Calculated properties

| Formula | Symmetry | Case | Theory | Remark | Result |
|---|---|---|---|---|---|
| InSbSe | - | 2D sheet | HSE | - | computed largest gap near E_F 2.016 eV; computed ε(lowest unoccupied) − ε(highest occupied) 2.016 eV |
| Ti₅In₄Ga | P4/mmm, tetragonal | - | GGA-PBEsol | without LO-TO splitting | top zone-centre optical mode 260 1/cm |
| zinc-blende beryllium polonide (110) surface | F4̄3m, cubic | film 12.3 angstroms in thickness | LAK | - | EA 2.99 eV |
| GdCu4In | F-43m | - | BEEF-vdW | - | computed ε(lowest unoccupied) − ε(highest occupied) 0.000 eV |
| AgCuAu₂Sn₂ (010) surface | Cmme, orthorhombic | film 13.3 angstroms in thickness | LDA | doubtful: it includes the strain energy of another functional's geometry | surface energy γ 1.03 J m⁻² |
| Ta2V3W | R-3m | neutral Ta-on-W antisite, 24-atom cell | GGA-PBEsol | - | average DOS within approximately ±0.4 eV of the Fermi level 0.874 states/eV per atom |
| IrZnIn₂ | P6₃/mmc, hexagonal | neutral Ir antisite on the In site, simulation box of 32 atoms | r²SCAN | - | mean outward NN displacement Δr around the defect -0.102 angstrom; largest host-atom relaxation distance 0.362 angstrom |
| NiCu₇ | P2/m, monoclinic | neutral Ni-site vacancy, 32-atom simulation cell, Ni-rich chemical potentials | N12 | doubtful: it includes the strain energy of another functional's geometry | defect formation enthalpy ΔH_f 1.49 eV |
| Cr4CoIr3C2 | Cm | - | SevenNet-l3i5 (machine-learned potential) | - | shear sound speed (polycrystalline) 2.936 km s⁻¹; θ_D^el 436.9 K |
| MgNi₂Si₂ | - | film with its surfaces parallel to the (100) planes, film thickness ~11 Å, plane indexed on the ordered lattice, In replacing the outermost Mg atoms | LDA | - | average DOS within approximately ±0.2 eV of the Fermi level 0.448 states/eV per atom |
| BaMg₆Al₂ | P4/mmm, tetragonal | Sn-on-Mg substitution (12-fold site), 1/48 substitution | HSE | - | average DOS within approximately ±0.4 eV of the Fermi level 0.367 states/eV per atom |
| Sn₂HgBi₂ (001) surface | P1̄, triclinic | film 17.2 angstroms in thickness | HSE12 | doubtful | work function 4.16 eV |
| TiRh₄Zn₂Ga | P4/mmm, tetragonal | neutral Zn-site vacancy (site 2 of 2), simulation box of 32 atoms | r²SCAN | - | average DOS within approximately ±0.4 eV of the Fermi level 0.302 states/eV per atom |
| Ba₂AgO₄ (001) surface | I4/mmm, tetragonal | film 19.3 angstroms in thickness | r2SCAN-L | - | average DOS within approximately ±0.2 eV of the Fermi level 0.272 states/eV per atom |
| Y₅Ge₃ | Fmmm, orthorhombic | neutral Ge-site vacancy (9-fold site), 32-atom simulation cell, Y-rich chemical potentials | r2SCAN+SOC | doubtful: it includes the strain energy of another functional's geometry | defect formation enthalpy ΔH_f 0.86 eV |
| FeZn₂ | Cmcm, orthorhombic | - | GGA-PBEsol | - | magnetization M 0.72 Bohr magnetons per atom |
| Ba₄CuAu₂ | C2/m, monoclinic | - | r²SCAN | - | average DOS within approximately ±0.4 eV of the Fermi level 0.761 states/eV per atom; VRH shear modulus G 9.82 GPa; Young's modulus (Voigt–Reuss–Hill average) 25.43 GPa; VRH Poisson's ratio 0.294; aggregate compressional wave velocity V_P 2.364 km s⁻¹; shear sound speed (polycrystalline) 1.277 km s⁻¹ |
| MoPt6Pd | P4/mmm | neutral Mo vacancy, 32-atom cell, from the pure elements | HSE | doubtful: it includes the strain energy of another functional's geometry | defect formation enthalpy ΔH_f 1.82 eV |
| TaPd | P4/nmm, tetragonal | - | rev-vdW-DF2 | - | average DOS within approximately ±0.4 eV of the Fermi level 0.605 states/eV per atom |
| Ba2ZnNAs | P21/m | (010) surface, 4.1 Å film | PET-MAD-S 1.6 (machine-learned potential) | - | surface energy γ 0.54 J m⁻² |
| Hf₂S₃Se | - | Te-on-Se substitution in a sheet, 1/6 substitution | r²SCAN | - | EA 5.13 eV |
| Zr₂SbP | P6₃/mmc, hexagonal | - | GGA-PBEsol | - | average DOS within approximately ±0.2 eV of the Fermi level 0.242 states/eV per atom |
| Te₂As₂Se | - | 2D sheet | r²SCAN | - | cell parameter a 3.960 angstrom; z_max − z_min of the atomic positions 6.595 angstrom |
| Ni4Al | Imma | - | MACE-MPA-0 (machine-learned potential) | - | lowest zone-center optical phonon frequency (negative if imaginary) -39.40 1/cm |
| Cu₈In₃Sn | P3m1, trigonal | neutral Cu-site vacancy (site 3 of 4), simulation box of 36 atoms | HSE | - | average DOS within approximately ±0.4 eV of the Fermi level 0.223 states/eV per atom |
| KO₂Cl | Cmcm, orthorhombic | Te-on-Cl substitution, 1/8 substitution | optB86b-vdW | doubtful: it includes the strain energy of another functional's geometry | substitution energy -1.32 eV |
| YGaN₂ (112̄0) surface | P3m1, trigonal | film 3.5 angstroms in thickness | TM | - | computed direct gap E_g,dir 1.623 eV |
| AgCu₂MnSe₄ | I4̄2m, tetragonal | - | GGA-PBEsol | - | c13 64.15 GPa; c33 73.45 GPa; c44 13.01 GPa; largest atomic spin magnetic moment 2.596 μ_B; VRH Poisson's ratio 0.422 |
| Nb₃CN₂ | Immm, orthorhombic | - | GGA-PBEsol | - | average DOS within approximately ±0.2 eV of the Fermi level 0.423 states/eV per atom |
| TaW₃GeSi₇ | P4mm, tetragonal | Nb-on-W substitution (next to 10 Si), 8.33% Nb-doped | r²SCAN | - | cell parameter a 4.586 angstrom; unit-cell parameter c 7.957 angstrom; average of the 10 shortest interatomic distances from the doping site 2.664 angstrom; change in average atomic volume 0.558 % |
| Ru₂Ir₃Co₂ | C2/m, monoclinic | - | GGA-PBEsol | without LO-TO splitting | top zone-centre optical mode 239 1/cm |
| Cu₂CoBr₄ (101) surface | I4̄2m, tetragonal | film 4.9 angstroms in thickness | MACE-MPA-0 (machine-learned potential) | - | surface energy γ 0.05 J m⁻² |